DFT results

DFT-r2SCAN run on MgNb2S4 (#58) finished: highest polar LO phonon frequency = 437 cm⁻¹
DFT-r2SCAN run on pyrochlore Cd2Ta2O7 finished: highest polar LO phonon frequency = 751 cm⁻¹
r²SCAN and r²SCAN+rVV10 run on InGeS3 (C2/m) finished: highest polar LO phonon frequency = 414 cm⁻¹
r²SCAN and r²SCAN+rVV10 run on Mg2CdTeSe2 (#36) finished: highest polar LO phonon frequency = 318 cm⁻¹